Computed values

- tetragonal OSb₂Sr₄ in I4mm: SevenNet-0+D3(BJ) (machine-learned potential) (remark: doubtful) lowest optical phonon at the zone centre (negative if imaginary) 57.07 cm⁻¹
- tetragonal Cl₄Fr₂Ge in I4/mmm: DFT-r2SCAN lowest optical phonon at the zone centre (negative if imaginary) -159.9 cm⁻¹
- tetragonal C₄Hf₂TaW in I4/mmm: DFT-PBEsol lowest optical phonon at the zone centre (negative if imaginary) 106.9 cm⁻¹
- half-Heusler GePtTi, uniaxial [110] strain of +1.5%: DFT-r2SCAN lowest optical phonon at the zone centre (negative if imaginary) 190.9 cm⁻¹, mean electronic relative permittivity 17.59, long-wavelength refractive index (mean over directions) 4.193